Computed values

formula, symmetry, method, result
Sr₂Ir₃Sn₅, "Ibam, #72", r2SCAN meta-GGA, plasma frequency 2.40 eV; root-mean-square Fermi velocity 3.50 ×10⁵ m/s; ρ·λ 32.5 ×10⁻¹⁶ Ω m²; min. plasma freq. 2.09 eV; maximum plasma energy ħω_p 2.56 eV; ρ × λ (best axis) 28.5 ×10⁻¹⁶ Ω m²
Sr₂Ir₃ZnGa₄, "P4̄m2, #115", r2SCAN meta-GGA, B_0 107 GPa
KMnH₂BP₂O₉, "P2₁/c, #14", HSE06 hybrid DFT, size of the largest magnetic moment inside any manganese atomic sphere 4.25 μB
KBi₃O₄Cl₂, "Cmcm, #63", r2SCAN meta-GGA, "m*_h,∥c 2.0 m_e; hole effective mass along [010] 2.2 m_e; m_h* (∥ a) 3.1 m_e"